Computed values

compound; symmetry; functional; density of states within about 0.4 eV of the Fermi energy [states/eV per atom]
Zr₂Si₄C₅; R-3m; DFT (r2SCAN); 0.198